Computed values

the [ZrF2(H2O)6]2+ cation in aqueous media (dodecahedral, S = 0) was studied in B3LYP-D4/C-PCM with 12 explicit outer waters, where its average Zr–F bond length equals 2.016 Å, its average Zr–O distance to the coordinated water molecules equals 2.270 Å, its number of H-bonds donated to outer-shell waters equals 10 and its count of accepted hydrogen bonds from outer-sphere water equals 2.